Calculated properties

We ran r2SCAN meta-GGA on monoclinic Li2TlBi3F16 [P2, No. 3] and found that its volumetric mass density is 6.40 g/cm^3, its formation energy with respect to competing phases is 42 meV atom⁻¹ and its cohesive energy is 3.62 eV atom⁻¹.
We ran GGA-PBEsol on rhombohedral beryllium diboride [R3m, No. 160] and found that its volumetric mass density is 2.28 g/cm^3 and its N(EF) is 0.04 per eV per atom. In the lab, BeB2 (hexagonal, P6/mmm) shows a density of 2.42 g/cm³ (theoretical density).
When rhombohedral YZrCN [R3m, No. 160] is calculated with r2SCAN meta-GGA, the volumetric mass density is 6.15 g/cm^3, the cohesive energy is 6.91 eV atom⁻¹ and the N(EF) is 0.067 per eV per atom.
When monoclinic NaBeSnF7 [P21/c, No. 14] is calculated with r2SCAN+rVV10, the volumetric mass density is 3.49 g/cm^3 and the cohesive energy is 4.47 eV atom⁻¹.
When monoclinic SrGa2Sn4 [Cm, No. 8] is calculated with HSE06 hybrid DFT, the volumetric mass density is 5.58 g/cm^3 and the formation energy with respect to competing phases is 31 meV atom⁻¹.
When Li3MoF6 [P-3c1] is calculated with r2SCAN+U, the volumetric mass density is 3.63 g/cm^3 and the formation energy with respect to competing phases is -12 meV atom⁻¹.
When orthorhombic CsZnInCl4 [Pnma, No. 62] is calculated with r2SCAN+rVV10, the volumetric mass density is 3.66 g/cm^3, the formation energy with respect to competing phases is -1 meV atom⁻¹ and the cohesive energy is 3.10 eV atom⁻¹.
When NbS [R-3m] is calculated with r2SCAN meta-GGA, the volumetric mass density is 6.57 g/cm^3, the cohesive energy is 5.65 eV atom⁻¹ and the N(EF) is 0.737 per eV per atom.
We ran r2SCAN meta-GGA on inverse spinel magnesium gallium oxide [Imma, No. 74] and found that its volumetric mass density is 5.35 g/cm^3, its formation energy with respect to competing phases is 6 meV atom⁻¹ and its cohesive energy is 5.07 eV atom⁻¹. When MgGa2O4 (spinel, Fd-3m) is measured, the density is 5.298 g/cm³ (X-ray density).
When cubic NiRuBeSi [F-43m, No. 216] is calculated with r2SCAN meta-GGA, the volumetric mass density is 7.66 g/cm^3, the formation energy with respect to competing phases is 11 meV atom⁻¹, the cohesive energy is 5.41 eV atom⁻¹ and the N(EF) is 0.40 per eV per atom.
We ran r2SCAN+rVV10 on YSbTe [P4/nmm] and found that its volumetric mass density is 6.71 g/cm^3, its cohesive energy is 4.53 eV atom⁻¹ and its N(EF) is 0.171 per eV per atom.
When NaNbN2 [Pna21] is calculated with r2SCAN meta-GGA, the volumetric mass density is 3.85 g/cm^3, the formation energy with respect to competing phases is -146 meV atom⁻¹ and the cohesive energy is 5.27 eV atom⁻¹.
When orthorhombic lithium perchlorate [Pna21, No. 33] is calculated with r2SCAN meta-GGA, the volumetric mass density is 2.46 g/cm^3 and the cohesive energy is 3.02 eV atom⁻¹. When LiClO4 (orthorhombic, Pnma) is measured, the density is 2.428 g/cm³.
When orthorhombic NaCa2SbS4 [Fmm2, No. 42] is calculated with r2SCAN meta-GGA, the volumetric mass density is 3.13 g/cm^3 and the cohesive energy is 4.08 eV atom⁻¹.
When monoclinic disilver oxalate [P21/c, No. 14] is calculated with r2SCAN+D4, the volumetric mass density is 5.34 g/cm^3 and the formation energy with respect to competing phases is 177 meV atom⁻¹.
When monoclinic CsNaO [P21/c, No. 14] is calculated with r2SCAN meta-GGA, the volumetric mass density is 4.09 g/cm^3, the formation energy with respect to competing phases is 33 meV atom⁻¹ and the cohesive energy is 2.74 eV atom⁻¹.
We ran r2SCAN+rVV10 on hexagonal BaCuGe [P63/mmc, No. 194] and found that its volumetric mass density is 5.93 g/cm^3, its formation energy with respect to competing phases is 82 meV atom⁻¹, its cohesive energy is 3.89 eV atom⁻¹ and its N(EF) is 0.69 per eV per atom.
We ran r2SCAN meta-GGA on cubic Ca3SnH [Pm-3m, No. 221] and found that its volumetric mass density is 3.31 g/cm^3, its formation energy with respect to competing phases is 122 meV atom⁻¹, its cohesive energy is 2.93 eV atom⁻¹ and its N(EF) is 0.41 per eV per atom.
We ran r2SCAN+rVV10 on Cs2SiTe4 [C2/m] and found that its volumetric mass density is 4.44 g/cm^3, its formation energy with respect to competing phases is -8 meV atom⁻¹ and its cohesive energy is 3.09 eV atom⁻¹.
We ran GGA-PBEsol on tetragonal Ba7Mg26P7 [P4/mmm, No. 123] and found that its volumetric mass density is 2.87 g/cm^3 and its N(EF) is 0.61 per eV per atom.
We ran r2SCAN meta-GGA on Sr3Al2N4 [Pnna] and found that its volumetric mass density is 4.39 g/cm^3, its formation energy with respect to competing phases is -31 meV atom⁻¹ and its cohesive energy is 4.74 eV atom⁻¹. In the lab, Sr3Al2N4 (orthorhombic) shows a density of 4.38 g/cm³ (single crystal, calculated from lattice parameters).
When tetragonal LiSrNi4P4 [P4/mmm, No. 123] is calculated with r2SCAN meta-GGA, the volumetric mass density is 5.09 g/cm^3, the formation energy with respect to competing phases is 12 meV atom⁻¹, the cohesive energy is 4.30 eV atom⁻¹ and the N(EF) is 0.58 per eV per atom.
We ran r2SCAN meta-GGA on NaBiTeS [R3m] and found that its volumetric mass density is 5.77 g/cm^3, its formation energy with respect to competing phases is 21 meV atom⁻¹ and its cohesive energy is 2.88 eV atom⁻¹.
When monoclinic AlHfF7 [P21, No. 4] is calculated with r2SCAN meta-GGA, the volumetric mass density is 5.39 g/cm^3, the formation energy with respect to competing phases is 15 meV atom⁻¹ and the cohesive energy is 5.76 eV atom⁻¹.